KCr5Te8 [C2/m] by r²SCAN+rVV10 → V/N 26.9 Å³ per atom
Ni2Pt3Au [P4/mmm] by r2SCAN meta-GGA → V/N 14.2 Å³ per atom
Mg2Ag2Zn3 [C2/m] by r2SCAN meta-GGA → V/N 17.3 Å³ per atom
Ag5In2Sn2 [P-1] by r2SCAN meta-GGA → V/N 20.9 Å³ per atom